{"compound": "TiNbAl6", "space_group": "Cmme", "system": "at 8 GPa", "method": "r2SCAN-L", "remark": "doubtful", "refractive index at 589 nm": 4.424}